Computed values

## VSi2O6 (C2/c)
r²SCAN+U results
shortest Si–O bond length: 1.61 Å
shortest V–O bond length: 1.81 Å

## tetragonal Bi2ZnCa (I4/mmm, No. 139)
r²SCAN+rVV10 results
11 component of the elastic stiffness tensor in Voigt notation: 90.1 GPa
12 component of the elastic stiffness tensor in Voigt notation: 40.1 GPa
13 component of the elastic stiffness tensor in Voigt notation: 25.8 GPa
33 component of the elastic stiffness tensor in Voigt notation: 44.3 GPa
44 component of the elastic stiffness tensor in Voigt notation: 14.2 GPa
66 component of the elastic stiffness tensor in Voigt notation: 34.8 GPa

## monoclinic NdP5 (P21/m, No. 11)
r2SCAN results
remark: 4f levels left out
first-order pressure coefficient of the electronic gap: -28.9 meV/GPa
calculated ∂Eg/∂(ln V): 1.75 eV
calculated aV (lowest direct gap): 1.27 eV
bulk modulus B: 60.6 GPa

## monoclinic MnCuCsCl5 (C2/c, No. 15)
r²SCAN+U+rVV10 results
shortest Cu–Cl bond length: 2.27 Å
shortest Mn–Cl bond length: 2.42 Å
shortest Cs–Cl bond length: 3.33 Å

## rhombohedral Y5S4 (R-3m, No. 166)
r2SCAN results
Y 4d orbital occupancy per atom: 2.1
S 3p orbital occupancy per atom: 4.6
occupied S 3p band center relative to the Fermi level: -5.51 eV

## Ca2MgRh2Sn3 (Cm)
r2SCAN results
Fermi-level density of states: 0.42 per eV per atom

## rhombohedral InMn3I8 (R-3m, No. 166)
r²SCAN+U+rVV10 results
μ_0M_s: 0.40 T
spin polarization at EF: -28 %

## K5VO4F2 (Amm2)
r2SCAN results
hole effective mass along the a axis: 2.9 m0